Simulation summary

| Compound | System | Theory | Result |
|---|---|---|---|
| Ru(10-10) slab with a single Sb-for-Ru substitution at 3.0 Å depth | - | rev-vdW-DF2 | Δz of Sb from the topmost clean-surface atoms (positive outward) -3.01 Å; distance of Sb from the ideal lattice position 0.01 Å; nearest-neighbor Sb–Ru distance 2.71 Å; Sb Bader charge 0.53 e; maximum atomic displacement d_max in the host 0.11 Å |
| TiAl(110) (γ phase, Al termination) with Sb on one top-plane Al site | Miller indices refer to the four-atom cell | rev-vdW-DF2 | Δz of Sb from the topmost clean-surface atoms (positive outward) 0.19 Å; distance of Sb from the ideal lattice position 0.19 Å; nearest-neighbor Sb–Al distance 2.87 Å; nearest-neighbor Sb–Ti distance 2.92 Å; Sb Bader charge -1.15 e; maximum atomic displacement d_max in the host 0.07 Å |
| Sb in place of one Mo atom 4.4 Å below the Mo(110) surface | - | rev-vdW-DF2 | Δz of Sb from the topmost clean-surface atoms (positive outward) -4.37 Å; distance of Sb from the ideal lattice position 0.00 Å; nearest-neighbor Sb–Mo distance 2.78 Å; Sb Bader charge -0.33 e; maximum atomic displacement d_max in the host 0.09 Å |
| Sb in place of one Rh atom 0.8 Å below the Si-terminated MnP-type RhSi(011) surface | axes b < a < c, Sb relaxes off the site | rev-vdW-DF2 | Δz of Sb from the topmost clean-surface atoms (positive outward) 0.97 Å; distance of Sb from the ideal lattice position 1.78 Å; nearest-neighbor Sb–Si distance 2.64 Å; nearest-neighbor Sb–Rh distance 2.79 Å; Sb Bader charge 0.24 e; maximum atomic displacement d_max in the host 0.51 Å |